DFT results

TaMoS3Se (space group P3m1) by LDA -> volume 18.3 Å³ per atom
Mg3ScAg4 (space group P4/mmm), P4/mmm-ordered, unlike-pair fraction 33% by PBE -> volume 19.0 Å³ per atom
Li2Cr4O7 (space group C2/c) by PBE+U -> volume 11.1 Å³ per atom
WTiSe2Te2 (space group P3m1) by r2SCAN+D3(BJ) -> volume 23.8 Å³ per atom